DFT results

Ru2Co2NiRh (Pmm2) by optPBE-vdW (remark: doubtful: it includes the strain energy of another functional's geometry) => enthalpy of mixing ΔH_mix from the Pmm2 end members RuCoNi and RuCoRh 5.606 meV atom⁻¹